Simulation summary

Formula	Space group	System	measured	Method	Remark	Result
barium metatitanate (BaTiO$_{3}$)	C2/c	(0 0 1) facet, t$_{film}$ = 8.9 Å	bulk BaTiO3 (tetragonal, P4mm): smallest direct gap 3.13 eV (single crystal, 298 K, from k^2 extrapolation, optical absorption edge)	DFT-HSE06	-	theoretical smallest direct gap 5.171 eV
RaPo$_{3}$	P4/mbm	-	-	r²SCAN+SOC	doubtful: the gap is so narrow that the bands may be crossed or inverted	theoretical smallest direct gap 0.273 eV
cadmium monoxide (CdO)	P6$_{3}$/mmc	(11-20) facet, t$_{film}$ = 9.6 Å	CdO (Fm-3m): smallest direct gap 2.29 eV (polycrystal, optical, degenerate n-type, annealed at 1000 C, Burstein-shifted, photocurrent spectroscopy)	DFT-r2SCAN	-	theoretical smallest direct gap 1.011 eV
ordered In$_{0.5}$Ga$_{0.5}$P$_{0.75}$As$_{0.25}$ (11-20) surface	P3m1	t$_{film}$ = 8.0 Å	-	DFT-HSE06	-	theoretical smallest direct gap 2.233 eV
C$_{3}$N$_{2}$H$_{4}$I	C2/m	-	-	MS1	-	theoretical smallest direct gap 3.159 eV
HfSeHBr	R3m	2D sheet, 1 monolayer	-	HISS+SOC	-	theoretical smallest direct gap 3.198 eV; hole mass (harmonic mean over directions) 0.464 m_e
MgZn$_{2}$WN$_{4}$ (1 0 0) surface	I-42m	t$_{film}$ = 11.7 Å	-	DFT-PBEsol	-	theoretical smallest direct gap 0.378 eV
Ge₃SSeTe(0 1 0)	Cm	t_film = 7.9 Å	-	DFT (LDA)	-	theoretical smallest direct gap 0.914 eV
ordered Zr$_{0.75}$Ti$_{0.25}$S$_{2}$	R-3m	2D sheet, 2 layers thick	-	r²SCAN+D3(BJ)	-	theoretical smallest direct gap 0.924 eV
Rb$_{2}$YScS$_{4}$	-	film, in (11-20) orientation,, approximately 8 Å thick, with Na on the outermost Rb sites	-	DFT-PBEsol	-	theoretical smallest direct gap 2.289 eV
sodium hexachlorozirconate(IV) (Na$_{2}$ZrCl$_{6}$)	R-3	2D sheet, 3 layers thick	-	MS-PBEl	-	theoretical smallest direct gap 4.185 eV
SrMgGe (0 0 1) surface	Pnma	t$_{film}$ = 4.2 Å	-	DFT-PBEsol	-	theoretical smallest direct gap 0.390 eV
Li$_{2}$HfBr$_{6}$	P-31m	2D sheet, 2 layers thick	-	r²SCAN+rVV10	-	theoretical smallest direct gap 3.856 eV
Na$_{2}$Tl$_{3}$Br$_{5}$	-	film, in (100) orientation,, around 13 Å in thickness, indices relative to the ordered structure's axes, outermost Tl exchanged for Cs	-	HSE12+SOC	-	theoretical smallest direct gap 4.044 eV
Ba$_{5}$Sb$_{4}$	Cmce	-	-	sX-LDA	-	theoretical smallest direct gap 0.854 eV
stannous sulfide (SnS)	I4/m	(1 0 0) facet, t$_{film}$ = 16.6 Å	bulk SnS (orthorhombic, Pnma): smallest direct gap 1.3 eV (bulk)	HISS	-	theoretical smallest direct gap 2.345 eV